Computed values

anatase TiO<sub>2</sub> supercell of 8 formula units with 1 Y substituting for Ti and 1 F for O, lowest-energy configuration found, relaxed to zero stress, space group Cm by r2SCAN+rVV10 (remark: not checked against measurements; functionals give different space groups) => effective coordination number of Y 5.7, largest displacement of Y from its ideal site 0.04 Å, largest displacement of O from its ideal site 0.43 Å, largest displacement of F from its ideal site 0.68 Å
m-hafnium dioxide, Ru-for-Hf substitution (RuHf), charge state +2, total spin 1, approximate point group C1 by PBEsol on HSE06 geometries => net spin on all the Hf atoms 0.02 electrons, net spin on all the O atoms 0.81 electrons, net spin on all the Ru atoms 1.17 electrons